Simulation summary

Task: estimate the r2SCAN result for ZnAg2Pd2 (I4/mmm).
Answer: density 10.62 g/cm³, nearest-neighbor distance averaged over all atoms 2.688 Å and mean separation ⟨d⟩ between silver and its 12 closest neighbors 2.884 Å

Q: What does PBEsol give for a (110) surface slab of BiRu2Sc (roughly 9 Å in thickness, outermost Ru sites occupied by Os)?
A: The calculated E_g is 0.00 eV.

Task: estimate the HSE06 result for a neutral Sc-site vacancy (VSc) (site 2 of 2) in SnSc4C2Se (P-6m2) (32-atom cell, μ_i = μ_i(pure element)) (remark: doubtful: it includes the strain energy of another functional's geometry).
Answer: formation energy 6.32 eV

Task: estimate the HSE12s result for a (11-20) film of Fe6Co (about 10 Å thick ({321} on the underlying cubic axes), with Mn for the outermost Fe).
Answer: density of states within about 0.2 eV of the Fermi energy 0.294 states/eV per atom, spin polarization near E_F -25.92 % and maximum local spin moment 4.096 μ_B

Q: What does r2SCAN give for an In atom occupying a Mg lattice site (InMg) (site 2 of 5) in BiMg15 (P-6m2) (1 out of 30)?
A: The unit cell dimension a is 6.380 Å, the unit-cell parameter c is 10.35 Å, the mean distance between the dopant and its 12 nearest neighbours is 3.182 Å and the ΔV_atom/V_atom is -0.194 %.

Q: What does PBEsol give for the (110) surface plane of MnP-type vanadium monosulfide (slab thickness = 5.5 Å)?
A: The magnetic moment is 0.22 μ_B/atom.

Q: What does PBEsol give for a Ca atom occupying a Mg lattice site (CaMg) in Ga2Cu2MgSr (C2/m) (1 out of 4)?
A: The substitution energy E_sub is 0.36 eV.

Q: What does r2SCAN give for Al8P5Bi3 (Pm)?
A: The E_f is -0.37 eV atom⁻¹.